Computed values

r²SCAN gives Cu₄KSe₃ (#123) a minimum Cu–Se interatomic distance of 2.41 Å and a minimum K–Se interatomic distance of 3.43 Å.